Calculated properties

1. Ga2TeS2 (space group No. 109), temperature: 300, mass of: Ga, mass: 114.8: Boltzmann equation in r2SCAN+rVV10, with Ga's mass set to 114.8 off-diagonal share of the phonon thermal conductivity at 300 K from r2SCAN Boltzmann transport with one atomic species assigned a different mass 1.81 %, Γ_4ph/Γ_total of heat-carrying phonons at 300 K (r2SCAN, BTE, mass of one element changed) 11.7 %, phonon MFP at 50% κ_L accumulation at 300 K from the r2SCAN BTE with the atomic mass of one element modified 128.0 nm, a-axis lattice thermal conductivity κ_lat at 300 K with mass substitution on one element (r2SCAN, phonon BTE) 4.24 W/(m·K), κ_l,b (300 K, BTE, r2SCAN, mass substitution on one element) 4.24 W/(m·K), r²SCAN Boltzmann transport lattice thermal conductivity κ_lat along c at 300 K with an artificial mass for one element 4.38 W/(m·K)
2. IrTe6Cl3 (space group No. 167), temperature: 300, mass of: Cl, mass: 79.9: Boltzmann equation in r2SCAN+rVV10, with Cl's mass set to 79.9 off-diagonal share of the phonon thermal conductivity at 300 K from r2SCAN Boltzmann transport with one atomic species assigned a different mass 12.00 %, Γ_4ph/Γ_total of heat-carrying phonons at 300 K (r2SCAN, BTE, mass of one element changed) 19.0 %, phonon MFP at 50% κ_L accumulation at 300 K from the r2SCAN BTE with the atomic mass of one element modified 9.2 nm, a-axis lattice thermal conductivity κ_lat at 300 K with mass substitution on one element (r2SCAN, phonon BTE) 0.43 W/(m·K), κ_l,b (300 K, BTE, r2SCAN, mass substitution on one element) 0.43 W/(m·K), r²SCAN Boltzmann transport lattice thermal conductivity κ_lat along c at 300 K with an artificial mass for one element 1.85 W/(m·K)
3. orthorhombic Ca2Sn, temperature: 300, mass of: Ca, mass: 300.0: Boltzmann equation in r2SCAN, with Ca's mass set to 300 off-diagonal share of the phonon thermal conductivity at 300 K from r2SCAN Boltzmann transport with one atomic species assigned a different mass 7.82 %, Γ_4ph/Γ_total of heat-carrying phonons at 300 K (r2SCAN, BTE, mass of one element changed) 7.9 %, phonon MFP at 50% κ_L accumulation at 300 K from the r2SCAN BTE with the atomic mass of one element modified 15.7 nm, a-axis lattice thermal conductivity κ_lat at 300 K with mass substitution on one element (r2SCAN, phonon BTE) 0.72 W/(m·K), κ_l,b (300 K, BTE, r2SCAN, mass substitution on one element) 0.98 W/(m·K), r²SCAN Boltzmann transport lattice thermal conductivity κ_lat along c at 300 K with an artificial mass for one element 0.90 W/(m·K)
4. Al2Ge4O10(O2) (space group No. 2), temperature: 300, grain: 20, mass of: Al, mass: 69.7: Boltzmann equation in r2SCAN+rVV10, with Al's mass set to 69.7 off-diagonal share of the phonon thermal conductivity at 300 K from r2SCAN Boltzmann transport with one atomic species assigned a different mass 2.17 %, Γ_4ph/Γ_total of heat-carrying phonons at 300 K (r2SCAN, BTE, mass of one element changed) 7.9 %, phonon MFP at 50% κ_L accumulation at 300 K from the r2SCAN BTE with the atomic mass of one element modified 51.0 nm, a-axis lattice thermal conductivity κ_lat at 300 K with mass substitution on one element (r2SCAN, phonon BTE) 17.84 W/(m·K), κ_l,b (300 K, BTE, r2SCAN, mass substitution on one element) 18.21 W/(m·K), r²SCAN Boltzmann transport lattice thermal conductivity κ_lat along c at 300 K with an artificial mass for one element 4.08 W/(m·K)
5. Sc3AlO6 (space group Cmc21), temperature: 300, mass of: Sc, mass: 138.9: Boltzmann equation in r2SCAN, with Sc's mass set to 138.9 off-diagonal share of the phonon thermal conductivity at 300 K from r2SCAN Boltzmann transport with one atomic species assigned a different mass 13.48 %, Γ_4ph/Γ_total of heat-carrying phonons at 300 K (r2SCAN, BTE, mass of one element changed) 7.3 %, phonon MFP at 50% κ_L accumulation at 300 K from the r2SCAN BTE with the atomic mass of one element modified 25.6 nm, a-axis lattice thermal conductivity κ_lat at 300 K with mass substitution on one element (r2SCAN, phonon BTE) 3.94 W/(m·K), κ_l,b (300 K, BTE, r2SCAN, mass substitution on one element) 2.81 W/(m·K), r²SCAN Boltzmann transport lattice thermal conductivity κ_lat along c at 300 K with an artificial mass for one element 5.13 W/(m·K)
6. SrAl2O4 (space group No. 4), temperature: 300, mass of: Sr, mass: 40.0: Boltzmann equation in r2SCAN, with Sr's mass set to 40 off-diagonal share of the phonon thermal conductivity at 300 K from r2SCAN Boltzmann transport with one atomic species assigned a different mass 21.49 %, Γ_4ph/Γ_total of heat-carrying phonons at 300 K (r2SCAN, BTE, mass of one element changed) 10.7 %, phonon MFP at 50% κ_L accumulation at 300 K from the r2SCAN BTE with the atomic mass of one element modified 30.1 nm, a-axis lattice thermal conductivity κ_lat at 300 K with mass substitution on one element (r2SCAN, phonon BTE) 3.30 W/(m·K), κ_l,b (300 K, BTE, r2SCAN, mass substitution on one element) 2.78 W/(m·K), r²SCAN Boltzmann transport lattice thermal conductivity κ_lat along c at 300 K with an artificial mass for one element 3.01 W/(m·K)
7. AgZn3InS5 (space group No. 1), temperature: 300, mass of: Ag, mass: 63.5: Boltzmann equation in r2SCAN, with Ag's mass set to 63.5 off-diagonal share of the phonon thermal conductivity at 300 K from r2SCAN Boltzmann transport with one atomic species assigned a different mass 3.07 %, Γ_4ph/Γ_total of heat-carrying phonons at 300 K (r2SCAN, BTE, mass of one element changed) 24.3 %, phonon MFP at 50% κ_L accumulation at 300 K from the r2SCAN BTE with the atomic mass of one element modified 224.5 nm, a-axis lattice thermal conductivity κ_lat at 300 K with mass substitution on one element (r2SCAN, phonon BTE) 6.45 W/(m·K), κ_l,b (300 K, BTE, r2SCAN, mass substitution on one element) 5.96 W/(m·K), r²SCAN Boltzmann transport lattice thermal conductivity κ_lat along c at 300 K with an artificial mass for one element 5.82 W/(m·K)
8. ordered Mg0.5Cd0.5SnP2 (space group No. 82), temperature: 300, mass of: Cd, mass: 300.0: Boltzmann equation in r2SCAN+rVV10, with Cd's mass set to 300 off-diagonal share of the phonon thermal conductivity at 300 K from r2SCAN Boltzmann transport with one atomic species assigned a different mass 0.52 %, Γ_4ph/Γ_total of heat-carrying phonons at 300 K (r2SCAN, BTE, mass of one element changed) 11.7 %, phonon MFP at 50% κ_L accumulation at 300 K from the r2SCAN BTE with the atomic mass of one element modified 354.3 nm, a-axis lattice thermal conductivity κ_lat at 300 K with mass substitution on one element (r2SCAN, phonon BTE) 9.27 W/(m·K), κ_l,b (300 K, BTE, r2SCAN, mass substitution on one element) 9.27 W/(m·K), r²SCAN Boltzmann transport lattice thermal conductivity κ_lat along c at 300 K with an artificial mass for one element 7.73 W/(m·K)